[HSE] YAl₃N₄ [Cm], interstitial copper atom, ordered alloy (remark: this charge state isn't settled): distance between Cu and its nearest neighbor N in the +1 charge state = 1.83 Å, distance between Cu and its nearest neighbor N in the -1 charge state = 2.17 Å
[HSE] h-BN [P63/mmc], Cu on B's site: distance between Cu and its nearest neighbor N in the -2 charge state = 1.91 Å, Cu off-site displacement, q = -2 = 1.37 Å